First-principles data

near-interface interstitial H atom in the Al2O3-on-GaN(0001) stack, in the GaN layer, 1.3 Å from its Ga-polar (0001) boundary with Al2O3 (interface 1), +1 state bonded to 1 N, -1 state to 1 Ga by DFT-HSE06 (remark: one site in one model; a metastable level; the H stays a proton, with its electrons on the stack's own atoms; its depth differs with its charge; this method missed its lab check; includes rebonding) → optical (vertical) defect level for charge -1 → 0, referenced to the valence band edge of GaN 0.53 eV, relaxation energy after the vertical transition from charge -1 to 0 1.55 eV, ΔQ (0/-1) 9.8 amu^½ Å